DFT results

Compound, Space group, System, Theory, Remark, Result
CaRuP (101), P4/nmm, 10.4 Å slab, MS-PBEl, "doubtful: the cells may differ in a second way, such as a distortion that only some of them made, so their differences needn't come from the stated change", WF 3.20 eV
LaAuAsH, P3m1, -, PET-OMat-S+D3(BJ) (machine-learned potential), -, V/N 18.2 Å³ per atom